Calculated properties

[r²SCAN] Ti₂Ni₃CuAl₂ [No. 156]: Ti 3d projected DOS at the Fermi level (states/eV per Ti atom) = 0.68, Ni 3d projected DOS at the Fermi level (states/eV per Ni atom) = 0.23, Cu 3d projected DOS at the Fermi level (states/eV per Cu atom) = 0.068, Al 3p projected DOS at the Fermi level (states/eV per Al atom) = 0.23
[r²SCAN] Mn₂Fe₄Ga₂C [No. 123]: Mn 3d projected DOS at the Fermi level (states/eV per Mn atom) = 0.66, Fe 3d projected DOS at the Fermi level (states/eV per Fe atom) = 0.52, Ga 4s projected DOS at the Fermi level (states/eV per Ga atom) = 0.049, Ga 4p projected DOS at the Fermi level (states/eV per Ga atom) = 0.16, C 2p projected DOS at the Fermi level (states/eV per C atom) = 0.31